formula	system	functional	remark	polarization switching barrier [meV per formula unit]
Mg and Ta co-doped wurtzite AlN (25% and 12.5% of cation sites, respectively)	stress-free, one quasi-random Al30Mg12Ta6N48 cell, lowest unconstrained path found for polarization reversal in 48 formula units	r2SCAN+rVV10	not checked against measurements	59.8
polar Pca2₁ phase of Hf0.5Zr0.5O2 with 12.5 cat.% Lu and 12.5 cat.% Nb	stress-free, one quasi-random Hf12Zr12Lu4Nb4O64 cell, uniform polarization reversal with the polar and spacer layers swapping roles	r2SCAN+rVV10	not checked against measurements; another path to the same state is lower	77.8